First-principles data

HSE06 gives m-lithium manganese dioxide (remark: not the ground state) a net magnetization of 1.00 μB per atom. r²SCAN predicts that CuRuCo4Ni4 (P2/m) has a net magnetization of 1.09 μB per atom. r²SCAN gives SnCo₂Fe₈Ge (I4/mmm) a net magnetization of 2.07 μB per atom. HSEsol gives CrAu5 (Cmmm) (-1.5% biaxial strain in the (001) plane) a net magnetization of 0.00 μB per atom. optB86b-vdW predicts that FeVSb (P6₃/mmc) (+3% strain applied along the [1-100] axis) (remark: doubtful) has a net magnetization of 0.00 μB per atom. r²SCAN gives LaMn2Ge2N (Cmmm) (+2% biaxial strain in the (001) plane) a net magnetization of 0.00 μB per atom. PBEsol+SOC gives KIrF6 (R-3m) a net magnetization of 0.12 μB per atom. GGA-PBEsol gives Pt₅Pr (Cmmm) a net magnetization of 0.32 μB per atom. LDA+U gives SnCu₂GeO₆ (Pmm2) (remark: not the ground state) a net magnetization of 0.20 μB per atom. HSE03 gives Ni₆PtPd₂Mn₃ (C2/m) (remark: doubtful: the cell isn't fully relaxed) a net magnetization of 1.53 μB per atom. MS-B86bl predicts that Cu₂Ni₃Co (P2/m) has a net magnetization of 0.58 μB per atom. HISS predicts that TlCo₃Mn₂ (Cmmm) (remark: doubtful: it relaxed to a cell whose proportions differ from the given one's by over 8%) has a net magnetization of 2.37 μB per atom.